Formula  Symmetry  System  Theory  Remark  Result
pair of neutral Ag and Lu atoms in vacuum  -  lowest state found, E(AB) − E(A) − E(B)  scalar-relativistic MP2  not checked against measurements  interaction energy ΔE_int at 1.4 Å 36.73 eV; interaction energy ΔE_int at 1.5 Å 23.30 eV; interaction energy ΔE_int at 1.6 Å 14.47 eV; interaction energy ΔE_int at 1.8 Å 4.964 eV; interaction energy ΔE_int at 2 Å 0.764 eV; interaction energy ΔE_int at 2.2 Å -1.156 eV
aqueous Si–N bond cleavage by HF and H3O⁺ at a SiF-NH corner site of the Si4(NH)6 cage model of silicon nitride (other corners H-terminated)  -  microsolvated by 3 additional H2O, c(preassociated etchant) = 1 mol/L, associative path  ωB97M-V/C-PCM//B3LYP-D4  this method missed its lab check; in ωB97M-V/SMD it lies below a neighboring minimum, so is no barrier from that side  Gibbs free energy change ΔG on going from the separated reactants to the second TS (Si–N scission) at 25 °C -98.8 kJ mol⁻¹
Co(CO)3 + H2 → CoH2(CO)3 (gas phase, oxidative addition)  -  -  ωB97M-V//ωB97X-D3(BJ)  this method missed its lab check on activation energies; a lower saddle may exist  transition-state enthalpy at 298 K (relative to the separated reactants, doublet path, step 2 of 2) 29.3 kJ/mol
LaCoSi3  I4mm  r2SCAN-optimized geometry  DFT (r2SCAN)  -  average Fermi velocity 5.37 ×10⁵ m/s
amorphous mixed oxide of indium, gallium and zinc in the atomic proportions 1:3:2  -  O atom (bonded to 1 Ga and 2 Zn; to 1 Ga and 3 Zn without the defect; 1.80 Å from the defect) at an O vacancy holding one H (charge +1; as H on metal; the missing O was bonded to 1 In, 1 Ga and 2 Zn; nearest metals Ga at 1.8 Å, Zn at 1.9 Å, In at 2.4 Å, Zn at 2.6 Å and Ga at 3.6 Å)  DFT (r2SCAN)  not checked against measurements; a learned potential made the glass; without the cell's charged background, about 0.2 eV higher per unit of positive charge; with the core hole its sign may differ  initial-state chemical shift of the O 1s binding energy from its mean in the defect-free film -0.11 eV; initial-state O 1s core-level binding energy shift relative to the same atom in the defect-free structure 0.32 eV
Ca-substituted wurtzite ZnO (41.7% cation-site substitution)  -  zero stress, single Zn28Ca20O48 SQS, monodomain state  DFT (r2SCAN)  not checked against measurements  piezoelectric tensor element e33 2.28 C/m²; piezoelectric tensor element e31 -0.63 C/m²; piezoelectric tensor element e15 -0.33 C/m²; piezoelectric modulus e31,f of a laterally clamped film -2.95 C/m²
gaseous PtCl2(CO)  -  name: carbonyldichloroplatinum  ωB97X-D3(BJ)  -  stockholder (Hirshfeld) charge on Pt 0.42 e; Hirshfeld (stockholder) charge of each Cl atom -0.27 e; carbonyl ligand Hirshfeld charge q(CO) 0.12 e
one Al atom on free-standing pristine monolayer 1T-HfSe2  -  where it lands  r²SCAN+rVV10  the spin state depends on the k-mesh  Hirshfeld magnetic moment of Al 0.00 Bohr magnetons; total spin magnetic moment 1 Bohr magnetons
gallium(III) nitride  -  B-B pair (BGa–BGa), charge +1, spin 1/2, about C1 symmetry, nucleus: Ga with 4 N at 1.93 to 1.99 Å, 4.36 Å from the atom with the most spin  r²SCAN on HSE06 geometries  -  ⁶⁹Ga quadrupole coupling constant 9.11 MHz; Voronoi spin population of the atom 0.014 electrons
pair of neutral H and Cr atoms in vacuum  -  lowest-energy spin-unrestricted solution found  scalar-relativistic r²SCAN  -  N↑ − N↓ at 0.05 Å separation 5; N↑ − N↓ at 0.07 Å separation 5; N↑ − N↓ at 0.1 Å separation 5; N↑ − N↓ at 0.125 Å separation 5; N↑ − N↓ at 0.15 Å separation 5; N↑ − N↓ at 0.2 Å separation 5
Si-terminated CoSi2(111) with an adlayer of NH  -  1.12 nm² surface supercell  RPBE//rev-vdW-DF2  not checked against measurements; the surface itself rearranges; at best metastable in rev-vdW-DF2; lies above a mixture of thinner and denser layers in rev-vdW-DF2  E_f per adsorbate at 13.5 nm⁻² (average, referenced to NH3(g) and H2(g)) 0.63 eV
3C-silicon carbide  F-43m  O-vacancy pair (OC–VSi), 3C structure, defect charge +1, electron spin 3/2, nearly C3v-symmetric  DD-PBE0 on HSE06 geometries  such values missed their lab check; a state with opposed spins is lower; not HSE06's ground state; not corrected for spin contamination  electron spin dipole-dipole part of the fine-structure parameter D 1353 MHz; absolute value of the rhombic ZFS parameter E (spin-spin part) 0.00 MHz
gaseous GaH3(PMe3)  -  name: trihydrido(trimethylphosphine)gallium  ωB97X-D3(BJ)  -  center-to-ligand Ga-H separation 1.585 Å; interatomic distance d(Ga-P) 2.415 Å; H–Ga–H interatomic angle 117 degrees; H-Ga-P bond angle 100 degrees
N_O-F complex near the a-Al2O3/a-InGaZnO4 interface  -  z = 0.2 Å into amorphous InGaZnO4, with z = 0 at interface 1  hybrid DFT (HSE06)  one site in one model; this method missed its lab check  isotropic 14N hyperfine parameter at the most spin-polarized atom in charge state +2 25.6 MHz
rutile SnO2  P42/mnm  N on O's site next to interstitial H, in its lowest form at each charge  hybrid DFT (HSE06)  not checked against measurements  V_rel (q = 0) 3.6 Å3; rate of change of formation energy with (001) in-plane biaxial tensile strain at charge 0 -67 meV/%; strain derivative of the defect formation energy for uniaxial stress along [100] (tensile strain positive), charge state 0, minimum over defect orientations -39 meV/%; dE_f/dε for uniaxial stress ∥ [100] (ε > 0 in tension, q = 0, max. over orientations) 11 meV/%
bare β-Si3N4(0001)  -  reaction Hf(NEtMe)4 → Hf(NEtMe)3* + NEtMe* (dissociative adsorption), 1.50 nm² cell  r²SCAN+rVV10  other bonds change too  ΔZPE of reaction (separated reactants → product) 0.06 eV
O interstitial in amorphous In-Zn-O (In:Zn = 5:1)  -  at a site where it rests at charge 0 as a peroxide ion, with O bonded to In at 2.19 Å, In at 2.26 Å, In at 2.37 Å, and O bonded to In at 2.18 Å, Zn at 2.20 Å, In at 2.23 Å  hybrid DFT (HSE06)  a learned potential made the glass; not checked against measurements, and a related check on crystals missed; a single hole may be bound too weakly; one site in one model; a lower form of another sort isn't counted  defect correlation energy U_eff -0.84 eV
bare TiN(100) surface  -  reaction [C2H5O]* + Ru(EtCp)2 → EtCp* + [C2H5O]Ru(EtCp) (Ru(EtCp)2 = bis(ethylcyclopentadienyl)ruthenium) at a full inhibitor layer of ethanol (bound by EtOH → C2H5O* + ½ H2; 6.7 per nm²), 1.78 nm² surface unit cell, gas-phase pressure of 10 Pa  transition-state theory on optB88-vdW//r²SCAN+rVV10  not checked against measurements; from a constrained structure, not a true saddle; the final products' energy is unknown; with estimated vibrations  log10 of the net rate per site in s⁻¹ at 150 °C, for this reaction in the absence of competing ones -95.8; log10 of the net rate per site in s⁻¹ at 250 °C, for this reaction in the absence of competing ones -77.8; log10 of the net rate per site in s⁻¹ at 350 °C, for this reaction in the absence of competing ones -65.5
Si3N4 on the polar faces of GaN  -  N atom (bonded to 1 H at 1.03 Å, 2 Si at 1.84 to 2.10 Å and 1 Ga at 2.03 Å; 3.4 Å from the defect's centre; 1.4 Å into the amorphous Si3N4 from the interface at the Ga face (0001) of GaN) at a Ga dangling bond (backed by three N) (charge -1; 0.5 Å into the GaN from the interface at the Ga face (0001) of GaN) in a stack  PBEsol ΔSCF on HSE06 geometries  atoms' shifts narrowly missed their lab check; one small model of the interface; the defect has rebonded away from its first site; includes this model's interface dipole  N 1s core-level shift (CLS) from the mean binding energy inside the GaN in the absence of the defect 0.47 eV; initial-state contribution to the N 1s core-level shift relative to the mean line position inside defect-free GaN 0.06 eV; final-state contribution to the N 1s binding-energy shift relative to the mean line inside defect-free GaN 0.41 eV
AlF2/Mo(111)  -  -  rev-vdW-DF2  -  Bader net charge Q_ads -0.28 e; ΔΦ_ads at an area of 1.2 nm² per adsorbate 0.27 eV; highest adsorbate normal-mode frequency (harmonic approximation) 545 1/cm
the gas-phase reaction CH3CH2NHCH3 → CH3NH2 + C2H4  -  -  r²SCAN-D4//PBE0-D3(BJ)  the same calculation in ωB97M-V missed its lab check on main-group barriers  activation enthalpy ΔH‡ at 298 K, one step 265.2 kJ mol⁻¹
aqueous-phase reaction between CH3C(O)OOH and GeH(GeH3)(SiH3)2 forming CH3COOH and GeH(SiH3)2(OGeH3)  -  1 M undissociated species in pure water, implicit solvent only  ωB97M-V/SMD//B3LYP-D4  checked against only a few measurements  reaction free energy at 25 °C -333.1 kJ mol⁻¹; reaction electronic energy -337.1 kJ mol⁻¹
otherwise adsorbate-free Ge(001)-(2×1)  -  reaction BH2* → BH* + H* (decomposition of an adsorbed fragment; the group's H moves to a surface Ge atom that is two bonds from its site, and its B atom bonds to a surface Sn atom that is bonded to its site) at the two atoms of one dimer (Ge-BH2 and Sn-H), surface cell area 2.56 nm²  HSE06-D3(BJ)//r²SCAN+rVV10  r2SCAN+rVV10 missed its lab check on barriers; the surface rearranged as it relaxed  energy barrier 1.92 eV; reverse activation barrier Ea(rev) 0.95 eV
reaction Al(CH3CH(CH3)O)(CH3)2* → Al(CH3CH(CH3)O)(CH3)* + CH3* on Al-terminated γ-TiAl(110)  -  -  optB88-vdW//rev-vdW-DF2  this method puts whole depositions too far uphill  reaction energy with each species adsorbed separately 0.03 eV